Computed values

crystal; case; method; remark; shortest W-Mo distance [Å]; Bader charge of the W solute [e]; expansion normal to the boundary, relative to the clean one [Å]
W at the Σ3 (112)[1-10] symmetric tilt grain boundary (coherent twin) in bcc Mo; substituting for Mo, 1.37 solute atoms per nm²; r2SCAN; the solute's site lies off the boundary plane; 2.73; -0.17; 0.00